Calculated properties

Calculations on InSnBi [F-43m] with HSE06 hybrid DFT yield an electronic DOS in a window of about ±0.2 eV centered on the Fermi energy of 0.317 states/eV per atom and an average electron speed at the Fermi level of 7.312 10⁵ m/s.